First-principles data

r²SCAN+rVV10 predicts that CsCl-type BaS has an n-type DOS effective mass of 0.87 m0, an effective density of states in the conduction band at 300 K of 2e+19 cm⁻³, an energy offset of the second conduction band from the first of 0.00 eV, a mh* of 0.56 m0, a density of states effective mass of holes of 1.7 m0 and a hole effective density of states (Nv) at 300 K of 5.6e+19 cm⁻³.
r²SCAN+rVV10 predicts that Ba₆Sb₂PN (space group P2₁/c, monoclinic) has an n-type DOS effective mass of 0.76 m0, an effective density of states in the conduction band at 300 K of 1.7e+19 cm⁻³, an energy offset of the second conduction band from the first of 0.19 eV, a mh* of 0.93 m0, a density of states effective mass of holes of 1.6 m0 and a hole effective density of states (Nv) at 300 K of 4.9e+19 cm⁻³.
r²SCAN+U+rVV10 gives K3Na3FeCl8 (space group C2/m) an n-type DOS effective mass of 6.5 m0, an effective density of states in the conduction band at 300 K of 4.2e+20 cm⁻³, a CB1–CB2 separation within the CBM spin channel of 0.19 eV, a ΔE from CBM to opposite-spin CBM of 0.86 eV, a density of states effective mass of holes of 10 m0 and a hole effective density of states (Nv) at 300 K of 8.1e+20 cm⁻³.
r²SCAN+rVV10 gives Hg₂In₂PaI₆ (space group C2/m, monoclinic) an n-type DOS effective mass of 7.7 m0, an effective density of states in the conduction band at 300 K of 5.4e+20 cm⁻³, a CB1–CB2 separation within the CBM spin channel of 0.00 eV, a density of states effective mass of holes of 18 m0, a hole effective density of states (Nv) at 300 K of 1.9e+21 cm⁻³ and a ΔE to next VB (same spin) of 0.80 eV.
r²SCAN+U predicts that RbKFeO₃ (space group P1̄, triclinic) has an n-type DOS effective mass of 7.5 m0, an effective density of states in the conduction band at 300 K of 5.1e+20 cm⁻³, a CB1–CB2 separation within the CBM spin channel of 1.39 eV, a mh* of 7.3 m0, a density of states effective mass of holes of 11 m0 and a hole effective density of states (Nv) at 300 K of 9.8e+20 cm⁻³.
r²SCAN+rVV10 predicts that TlInS2 (space group C2/c) has an n-type DOS effective mass of 0.28 m0, an effective density of states in the conduction band at 300 K of 3.7e+18 cm⁻³, an energy offset of the second conduction band from the first of 0.15 eV, a mh* of 0.44 m0, a density of states effective mass of holes of 0.50 m0 and a hole effective density of states (Nv) at 300 K of 8.8e+18 cm⁻³.
r2SCAN meta-GGA predicts that AgVSe₂ (space group Pbcm, orthorhombic) has an n-type DOS effective mass of 3.2 m0, an effective density of states in the conduction band at 300 K of 1.5e+20 cm⁻³, a CB1–CB2 separation within the CBM spin channel of 0.00 eV, a mh* of 3.5 m0, a density of states effective mass of holes of 5.9 m0 and a hole effective density of states (Nv) at 300 K of 3.6e+20 cm⁻³.
r²SCAN+rVV10 gives Tm2GeAt2 (space group P-3m1) an n-type DOS effective mass of 1.2 m0, an effective density of states in the conduction band at 300 K of 3.5e+19 cm⁻³, an energy offset of the second conduction band from the first of 2.53 eV, a mh* of 0.69 m0, a density of states effective mass of holes of 1.4 m0 and a hole effective density of states (Nv) at 300 K of 4.1e+19 cm⁻³.
r²SCAN+rVV10 predicts that Mg(H2SO4)2(HSO4)2 (space group P21/c) has an n-type DOS effective mass of 0.55 m0, an effective density of states in the conduction band at 300 K of 1e+19 cm⁻³, an energy offset of the second conduction band from the first of 0.53 eV, a mh* of 13 m0, a density of states effective mass of holes of 13 m0 and a hole effective density of states (Nv) at 300 K of 1.2e+21 cm⁻³.
r2SCAN meta-GGA gives monoclinic PbSeO₄ an n-type DOS effective mass of 1.1 m0, an effective density of states in the conduction band at 300 K of 2.8e+19 cm⁻³, an energy offset of the second conduction band from the first of 0.00 eV, a mh* of 2.9 m0, a density of states effective mass of holes of 5.8 m0 and a hole effective density of states (Nv) at 300 K of 3.5e+20 cm⁻³.
r²SCAN+rVV10 predicts that CsCu₂ICl₂ (space group P2₁/m, monoclinic) has an n-type DOS effective mass of 0.42 m0, an effective density of states in the conduction band at 300 K of 6.7e+18 cm⁻³, an energy offset of the second conduction band from the first of 0.98 eV, a mh* of 4.3 m0, a density of states effective mass of holes of 4.4 m0 and a hole effective density of states (Nv) at 300 K of 2.3e+20 cm⁻³.
r²SCAN+rVV10 predicts that MgCdTe₂ (space group R3m, rhombohedral) has an n-type DOS effective mass of 0.14 m0, an effective density of states in the conduction band at 300 K of 1.4e+18 cm⁻³, an energy offset of the second conduction band from the first of 1.21 eV, a mh* of 0.68 m0, a density of states effective mass of holes of 1.6 m0 and a hole effective density of states (Nv) at 300 K of 5.1e+19 cm⁻³.
r2SCAN meta-GGA gives BiHfZrO₆ (space group Cmm2, orthorhombic) an n-type DOS effective mass of 1.2 m0, an effective density of states in the conduction band at 300 K of 3.1e+19 cm⁻³, an energy offset of the second conduction band from the first of 3.26 eV, a mh* of 0.95 m0, a density of states effective mass of holes of 3.0 m0 and a hole effective density of states (Nv) at 300 K of 1.3e+20 cm⁻³.
r²SCAN+rVV10 gives C3H2Cl3N3 (space group P21/c) an n-type DOS effective mass of 6.5 m0, an effective density of states in the conduction band at 300 K of 4.1e+20 cm⁻³, an energy offset of the second conduction band from the first of 0.00 eV, a mh* of 10 m0, a density of states effective mass of holes of 11 m0 and a hole effective density of states (Nv) at 300 K of 9e+20 cm⁻³.
r2SCAN meta-GGA gives La₃O₂F₅ (space group Pnma, orthorhombic) an n-type DOS effective mass of 21 m0, an effective density of states in the conduction band at 300 K of 2.4e+21 cm⁻³, an energy offset of the second conduction band from the first of 0.00 eV, a mh* of 3.9 m0, a density of states effective mass of holes of 9.2 m0 and a hole effective density of states (Nv) at 300 K of 7e+20 cm⁻³.
r²SCAN+U gives NiP₃O₉ (space group P1̄, triclinic) an n-type DOS effective mass of 24 m0, an effective density of states in the conduction band at 300 K of 2.9e+21 cm⁻³, a CB1–CB2 separation within the CBM spin channel of 0.02 eV, a mh* of 21 m0, a density of states effective mass of holes of 9.7 m0 and a hole effective density of states (Nv) at 300 K of 7.6e+20 cm⁻³.
r²SCAN+rVV10 gives Tl₂Au₂UTe₄ (space group C2/m, monoclinic) an n-type DOS effective mass of 2.9 m0, an effective density of states in the conduction band at 300 K of 1.3e+20 cm⁻³, a CB1–CB2 separation within the CBM spin channel of 0.27 eV, a mh* of 1.4 m0, a density of states effective mass of holes of 3.8 m0 and a hole effective density of states (Nv) at 300 K of 1.9e+20 cm⁻³.
r²SCAN+rVV10 predicts that KAgB2Br8 (space group R-3) has an n-type DOS effective mass of 0.49 m0, an effective density of states in the conduction band at 300 K of 8.7e+18 cm⁻³, an energy offset of the second conduction band from the first of 1.01 eV, a mh* of 2.7 m0, a density of states effective mass of holes of 6.5 m0 and a hole effective density of states (Nv) at 300 K of 4.2e+20 cm⁻³.
r2SCAN meta-GGA gives Cu₂ZnTeO₆ (space group C2/c, monoclinic) an n-type DOS effective mass of 12 m0, an effective density of states in the conduction band at 300 K of 1e+21 cm⁻³, a CB1–CB2 separation within the CBM spin channel of 0.00 eV, a mh* of 5.4 m0, a density of states effective mass of holes of 12 m0 and a hole effective density of states (Nv) at 300 K of 1.1e+21 cm⁻³.
r²SCAN+rVV10 gives C₁₄H₁₇NO (space group P1̄, triclinic) an n-type DOS effective mass of 6.8 m0, an effective density of states in the conduction band at 300 K of 4.4e+20 cm⁻³, an energy offset of the second conduction band from the first of 0.12 eV, a mh* of 7.9 m0, a density of states effective mass of holes of 6.3 m0 and a hole effective density of states (Nv) at 300 K of 4e+20 cm⁻³.
r2SCAN meta-GGA gives AgSeO₄ (space group P1̄, triclinic) an n-type DOS effective mass of 10 m0, an effective density of states in the conduction band at 300 K of 8e+20 cm⁻³, a CB1–CB2 separation within the CBM spin channel of 0.11 eV, a mh* of 4.3 m0, a density of states effective mass of holes of 6.7 m0 and a hole effective density of states (Nv) at 300 K of 4.3e+20 cm⁻³.
r²SCAN+rVV10 predicts that Cs₂AgPdCl₅ (space group P4/mmm, tetragonal) has an n-type DOS effective mass of 0.50 m0, an effective density of states in the conduction band at 300 K of 8.7e+18 cm⁻³, an energy offset of the second conduction band from the first of 4.34 eV, a mh* of 0.51 m0, a density of states effective mass of holes of 0.99 m0 and a hole effective density of states (Nv) at 300 K of 2.5e+19 cm⁻³.
r2SCAN meta-GGA gives KScO₂ (space group R3̄m, rhombohedral) an n-type DOS effective mass of 1.9 m0, an effective density of states in the conduction band at 300 K of 6.4e+19 cm⁻³, an energy offset of the second conduction band from the first of 2.05 eV, a mh* of 1.6 m0, a density of states effective mass of holes of 3.5 m0 and a hole effective density of states (Nv) at 300 K of 1.6e+20 cm⁻³.
r²SCAN+rVV10 gives Cs2CaCuCl6 (space group I4/mmm) an n-type DOS effective mass of 4.3 m0, an effective density of states in the conduction band at 300 K of 2.3e+20 cm⁻³, a CB1–CB2 separation within the CBM spin channel of 4.70 eV, a mh* of 6.9 m0, a density of states effective mass of holes of 8.8 m0 and a hole effective density of states (Nv) at 300 K of 6.6e+20 cm⁻³.